low-density a-InGaZnO<sub>4</sub> model with ρ = 5.53 g·cm⁻³, O atom (bonded to 3 In and 1 Zn; 3.66 Å from the defect) at interstitial H (charge -1; as a hydroxyl; nearest metals Ga at 2.4 Å, In at 2.6 Å, In at 2.8 Å, Ga at 2.8 Å and In at 2.8 Å) | LAK on r2SCAN geometries (remark: such values missed their lab check; a learned potential made the glass; the structure isn't a minimum in HSE06; metals trap two of the electrons, and in HSE06 such forms are almost never as stable as charge +1; includes a lasting rearrangement of the glass) | ¹⁷O quadrupolar coupling constant C_Q: 0.54 MHz